First-principles data

Formula	Case	Functional	Remark	Area share of the (101) faces [%]
the Wulff shape of monoclinic (P21/c) Hf0.5Zr0.5O2	with water at a chemical potential of -1.0 eV from a free molecule's energy at 0 K, built from the faces (-101), (-111), (001), (010), (011), (100), (101), (110), (111)	r2SCAN+rVV10	not checked against measurements	1